DFT results

* NbPdSi (Pnma), +1% biaxial strain in the (001) plane: r2SCAN longest Pd–neighbour distance in the first coordination sphere 2.525 Å, strain along the (001) plane normal -0.858 %
* Mg2PtPd3 (Cmmm), +1.5% biaxial strain parallel to (001): r2SCAN longest Pd–neighbour distance in the first coordination sphere 2.929 Å, strain along the (001) plane normal -2.322 %
* VFe2Pd6 (Fmmm), uniaxially strained by -3% along [001]: PBEsol (remark: doubtful) longest Pd–neighbour distance in the first coordination sphere 2.847 Å, strain averaged over the two transverse directions 1.202 %
* NbPd6Cu (Amm2), +2% biaxial strain in the (010) plane: r2SCAN longest Pd–neighbour distance in the first coordination sphere 2.961 Å, strain along the (010) plane normal -1.584 %